First-principles data

* Mn1 Na4 Pu3 Se8 (R3̄m, No. 166): r²SCAN+rVV10 electric field gradient (EFG) V_zz at manganese nuclei 0.29 ×10²¹ V/m², EFG asymmetry (Mn) 0.00, Mn quadrupolar coupling magnitude 2.28 MHz, highest zero-field quadrupole resonance frequency of the Mn nuclei 0.685 MHz
* Mn1 Pt6 Ta1 (P4/mmm, No. 123): r2SCAN NN Pt–Pt separation 2.75 Å, Ta–Pt nearest-neighbor distance 2.77 Å, Mn–Pt nearest-neighbor distance 2.79 Å
* Na2UF8 (I4/mmm): r2SCAN bulk modulus K 28 GPa
* Ca1 O7 P2 Pt1 (Imma, No. 74): HSE06 theoretical minimum direct energy gap 2.02 eV, theoretical E_g^SOC 2.04 eV, theoretical smallest direct gap including spin–orbit coupling (SOC) 2.05 eV
* O7 P2 Sn1 Zn1 (P1̄, No. 2): r2SCAN DOS effective mass m_d* of the conduction band 5.4 m0, effective density of states in the conduction band at room temperature 3.1e+20 cm⁻³, gap to the next-higher conduction band 0.37 eV, effective mass of holes 1.7 m0, valence band DOS mass 1.7 m0, N_V (300 K) 5.7e+19 cm⁻³
* Cl8 Li2 Pu1 Tl1 (Cmmm, No. 65): r²SCAN+rVV10 electron band mass 0.61 m0
* Ca3CuGe2 (Pnma): r2SCAN volume per atom 24.7 A^3/atom
* La2Ni6Al (P-3m1): r2SCAN imaginary part of the interband dielectric function at 0.5 eV 39, imaginary part of the interband dielectric function at 0.75 eV 44, imaginary part of the interband dielectric function at 1 eV 42, imaginary part of the interband dielectric function at 1.25 eV 37, imaginary part of the interband dielectric function at 1.5 eV 32, imaginary part of the interband dielectric function at 2 eV 23